DFT results

| formula | space group | method | result |
|---|---|---|---|
| MnFeCo6Ni6 | P-6 | SevenNet-0 (machine-learned potential) | VRH shear modulus G 68.25 GPa; Young's modulus (Voigt–Reuss–Hill average) 178.7 GPa; highest Γ-point phonon frequency of the simulation cell 316.4 cm^-1; energy of mixing ΔE_mix (reference states: FeCo3Ni3 and MnCo3Ni3, both in space group P63/m) 13.06 meV/atom; Poisson's ratio (Hill) 0.309; vL (polycrystal) 5.285 km/s |
| Zr3CoBi | P21/m | MACE-MPA-0 (machine-learned potential) | VRH shear modulus G 35.95 GPa; Young's modulus (Voigt–Reuss–Hill average) 93.63 GPa; Poisson's ratio (Hill) 0.302; vL (polycrystal) 3.886 km/s; polycrystalline transverse sound velocity 2.069 km/s; Debye temperature (elastic) 247.8 K |
| Pb5GeSe6 | P-62m | PBEsol | VRH shear modulus G 19.10 GPa; Young's modulus (Voigt–Reuss–Hill average) 50.97 GPa; highest Γ-point phonon frequency of the simulation cell 155.9 cm^-1; Poisson's ratio (Hill) 0.334; vL (polycrystal) 3.094 km/s; polycrystalline transverse sound velocity 1.544 km/s |
| Pd5PtAl2 | I4/mmm | MACE-MPA-0 (machine-learned potential) | VRH shear modulus G 60.85 GPa; Young's modulus (Voigt–Reuss–Hill average) 161.9 GPa; highest Γ-point phonon frequency of the simulation cell 235.5 cm^-1; Poisson's ratio (Hill) 0.330; vL (polycrystal) 4.721 km/s; polycrystalline transverse sound velocity 2.377 km/s |
| ScAsSe | Pnma | PBEsol | VRH shear modulus G 59.26 GPa; Young's modulus (Voigt–Reuss–Hill average) 145.9 GPa; Poisson's ratio (Hill) 0.231; vL (polycrystal) 5.414 km/s; polycrystalline transverse sound velocity 3.202 km/s; Debye temperature (elastic) 395.5 K |
| Ca4SnGeTe6 | C2/m | PBE0 | VRH shear modulus G 26.19 GPa; Young's modulus (Voigt–Reuss–Hill average) 65.04 GPa; highest Γ-point phonon frequency of the simulation cell 202.7 cm^-1; Poisson's ratio (Hill) 0.242; vL (polycrystal) 3.968 km/s; polycrystalline transverse sound velocity 2.315 km/s |
| MgPb3S3Se | Cm | MACE-MPA-0 (machine-learned potential) | VRH shear modulus G 23.35 GPa; Young's modulus (Voigt–Reuss–Hill average) 59.57 GPa; Poisson's ratio (Hill) 0.276; vL (polycrystal) 3.377 km/s; polycrystalline transverse sound velocity 1.879 km/s; Debye temperature (elastic) 210.9 K |
| Hf3In5 | Cmmm | PET-OMAD-S (machine-learned potential) | VRH shear modulus G 42.40 GPa; Young's modulus (Voigt–Reuss–Hill average) 110.1 GPa; highest Γ-point phonon frequency of the simulation cell 166.3 cm^-1; Poisson's ratio (Hill) 0.298; vL (polycrystal) 3.686 km/s; polycrystalline transverse sound velocity 1.977 km/s |
| ordered PbSe0.25Te0.5S0.25 | Cmmm | GFN1-xTB (tight binding) | VRH shear modulus G 46.85 GPa; Young's modulus (Voigt–Reuss–Hill average) 121.2 GPa; highest Γ-point phonon frequency of the simulation cell 205.4 cm^-1; Poisson's ratio (Hill) 0.294; vL (polycrystal) 4.229 km/s; polycrystalline transverse sound velocity 2.286 km/s |
| Pd8GaGe2 | Immm | PET-OMAD-S (machine-learned potential) | VRH shear modulus G 50.32 GPa; Young's modulus (Voigt–Reuss–Hill average) 137.2 GPa; Poisson's ratio (Hill) 0.363 |
| YIrZn | Cmcm | PET-OMAD-S (machine-learned potential) | VRH shear modulus G 46.70 GPa; Young's modulus (Voigt–Reuss–Hill average) 124.0 GPa; Poisson's ratio (Hill) 0.328; vL (polycrystal) 4.183 km/s; polycrystalline transverse sound velocity 2.116 km/s; Debye temperature (elastic) 267.6 K |
| W4Co8NiPt3 | I4/mmm | MACE-MPA-0 (machine-learned potential) | VRH shear modulus G 144.4 GPa; Young's modulus (Voigt–Reuss–Hill average) 366.3 GPa; highest Γ-point phonon frequency of the simulation cell 260.4 cm^-1; energy of mixing ΔE_mix (reference states: WCo2Pt and WCo2Ni, both in space group P4/mmm) 4.983 meV/atom; Poisson's ratio (Hill) 0.268; vL (polycrystal) 5.499 km/s |
| Zr4Ti4Zn4Ga3Si | I222 | PET-MAD-S 1.6 (machine-learned potential) | VRH shear modulus G 55.82 GPa; Young's modulus (Voigt–Reuss–Hill average) 143.1 GPa; highest Γ-point phonon frequency of the simulation cell 320.1 cm^-1; energy of mixing ΔE_mix (reference states: ZrTiZnGa and ZrTiZnSi, both in space group I-4m2) -3.321 meV/atom; Poisson's ratio (Hill) 0.282; vL (polycrystal) 5.304 km/s |
| Li2ZnSiSe2Te2 | C2 | PET-MAD-S 1.6+D3(BJ) (machine-learned potential) | VRH shear modulus G 17.70 GPa; Young's modulus (Voigt–Reuss–Hill average) 45.83 GPa; Poisson's ratio (Hill) 0.295; vL (polycrystal) 3.732 km/s; polycrystalline transverse sound velocity 2.014 km/s; Debye temperature (elastic) 229.6 K |
| Ta3W4Mo2 | P-3m1 | MACE-MPA-0 (machine-learned potential) | VRH shear modulus G 112.1 GPa; Young's modulus (Voigt–Reuss–Hill average) 301.0 GPa; C11 457.9 GPa; C12 234.3 GPa; C13 255.7 GPa; C33 453.7 GPa |
| NbCr5RuPd | Pmm2 | PET-OMat-S (machine-learned potential) | VRH shear modulus G 73.91 GPa; Young's modulus (Voigt–Reuss–Hill average) 193.2 GPa; highest Γ-point phonon frequency of the simulation cell 327.9 cm^-1; energy of mixing ΔE_mix (reference states: Cr6RuPd and Nb6RuPd, both in space group Pm-3) 58.54 meV/atom; Poisson's ratio (Hill) 0.307; vL (polycrystal) 5.537 km/s |
| Co3Ag2Cu2 | I4mm | MACE-MPA-0 (machine-learned potential) | VRH shear modulus G 49.12 GPa; Young's modulus (Voigt–Reuss–Hill average) 130.1 GPa; C11 209.3 GPa; C12 62.25 GPa; C13 107.3 GPa; C33 140.2 GPa |
| TaMo8 | I4/mmm | SevenNet-0 (machine-learned potential) | VRH shear modulus G 31.46 GPa; Young's modulus (Voigt–Reuss–Hill average) 90.37 GPa; C11 288.2 GPa; C12 204.1 GPa; C13 208.0 GPa; C33 309.7 GPa |
| AgAuSn2Sb2 | P-4m2 | PBEsol | VRH shear modulus G 6.86 GPa; Young's modulus (Voigt–Reuss–Hill average) 19.94 GPa; energy of mixing ΔE_mix (reference states: AgSnSb and AuSnSb, both in space group F-43m) 0.987 meV/atom; Poisson's ratio (Hill) 0.453; vL (polycrystal) 3.064 km/s; polycrystalline transverse sound velocity 0.896 km/s |
| WRu2Si | P4/mmm | MACE-MPA-0 (machine-learned potential) | VRH shear modulus G 134.3 GPa; Young's modulus (Voigt–Reuss–Hill average) 350.2 GPa; C11 487.7 GPa; C12 159.8 GPa; C13 220.7 GPa; C33 503.4 GPa |
| La6RuTe5 | C2/m | PET-OMat-S (machine-learned potential) | VRH shear modulus G 23.60 GPa; Young's modulus (Voigt–Reuss–Hill average) 60.39 GPa; Poisson's ratio (Hill) 0.280; vL (polycrystal) 3.450 km/s; polycrystalline transverse sound velocity 1.908 km/s; Debye temperature (elastic) 196.2 K |
| Y3Sc3SiSe3S2 | P1 | PET-MAD-S 1.6 (machine-learned potential) | VRH shear modulus G 49.57 GPa; Young's modulus (Voigt–Reuss–Hill average) 122.7 GPa; highest Γ-point phonon frequency of the simulation cell 370.8 cm^-1; Poisson's ratio (Hill) 0.237; vL (polycrystal) 5.526 km/s; polycrystalline transverse sound velocity 3.244 km/s |
| CoNi2 | C2/c | MEAM (force field) | VRH shear modulus G 90.67 GPa; Young's modulus (Voigt–Reuss–Hill average) 236.2 GPa; Poisson's ratio (Hill) 0.302; vL (polycrystal) 6.006 km/s; polycrystalline transverse sound velocity 3.197 km/s; Debye temperature (elastic) 478.2 K |
| Cd6S5Se | Cm | Stillinger-Weber (force field) | VRH shear modulus G 39.68 GPa; Young's modulus (Voigt–Reuss–Hill average) 97.46 GPa; Poisson's ratio (Hill) 0.228; vL (polycrystal) 4.747 km/s; polycrystalline transverse sound velocity 2.817 km/s; Debye temperature (elastic) 316.4 K |
| SrAu6Ge | R-3m | PET-OMat-S (machine-learned potential) | VRH shear modulus G 15.44 GPa; Young's modulus (Voigt–Reuss–Hill average) 43.58 GPa; C11 126.9 GPa; C12 73.07 GPa; C13 60.74 GPa; C33 100.1 GPa |
| CuPb2 | Fm-3m | PET-OMat-S (machine-learned potential) | VRH shear modulus G 11.46 GPa; Young's modulus (Voigt–Reuss–Hill average) 31.42 GPa; C11 65.78 GPa; C12 28.02 GPa; C44 8.11 GPa; Poisson's ratio (Hill) 0.371 |
| Sr3PtAlIn2Sn2 | Amm2 | MACE-MPA-0 (machine-learned potential) | VRH shear modulus G 23.74 GPa; Young's modulus (Voigt–Reuss–Hill average) 60.51 GPa; highest Γ-point phonon frequency of the simulation cell 200.0 cm^-1; energy of mixing ΔE_mix (reference states: Sr3PtIn3Sn2 and Sr3PtAl3Sn2, both in space group P-62m) -7.746 meV/atom; Poisson's ratio (Hill) 0.274; vL (polycrystal) 3.457 km/s |
| ordered Cs0.25K0.75NaSe0.5Te0.5 | I4mm | PET-OMat-S (machine-learned potential) | VRH shear modulus G 9.27 GPa; Young's modulus (Voigt–Reuss–Hill average) 23.56 GPa; highest Γ-point phonon frequency of the simulation cell 200.9 cm^-1; energy of mixing ΔE_mix (reference states: K2Na2SeTe and Cs2Na2SeTe, both in space group P4mm) 6.351 meV/atom; Poisson's ratio (Hill) 0.270; vL (polycrystal) 3.107 km/s |
| Fe2Pd2Ni3Pt3 | P1 | PET-OMat-S (machine-learned potential) | VRH shear modulus G 71.79 GPa; Young's modulus (Voigt–Reuss–Hill average) 175.5 GPa; highest Γ-point phonon frequency of the simulation cell 240.1 cm^-1; energy of mixing ΔE_mix (reference states: FePdNi3 and FePdPt3, both in space group P-1) -27.55 meV/atom; Poisson's ratio (Hill) 0.223; vL (polycrystal) 3.887 km/s |
| Ca3LaRh4Sn8 | Cm | PET-OMat-S (machine-learned potential) | VRH shear modulus G 26.83 GPa; Young's modulus (Voigt–Reuss–Hill average) 70.80 GPa; highest Γ-point phonon frequency of the simulation cell 180.2 cm^-1; energy of mixing ΔE_mix (reference states: CaRhSn2 and LaRhSn2, both in space group Cmcm) -0.733 meV/atom; Poisson's ratio (Hill) 0.320; vL (polycrystal) 3.733 km/s |
| TaVCo | Ima2 | MACE-MPA-0 (machine-learned potential) | VRH shear modulus G 57.11 GPa; Young's modulus (Voigt–Reuss–Hill average) 154.8 GPa; highest Γ-point phonon frequency of the simulation cell 234.1 cm^-1; energy of mixing ΔE_mix (reference states: Ta2Co and V2Co, both in space group I4/mcm) 4.844 meV/atom; Poisson's ratio (Hill) 0.355; vL (polycrystal) 4.740 km/s |
| Sc3RuCo2Sn3 | P-62m | PET-OMat-S (machine-learned potential) | VRH shear modulus G 56.02 GPa; Young's modulus (Voigt–Reuss–Hill average) 144.4 GPa; C11 196.9 GPa; C12 95.31 GPa; C13 81.63 GPa; C33 136.2 GPa |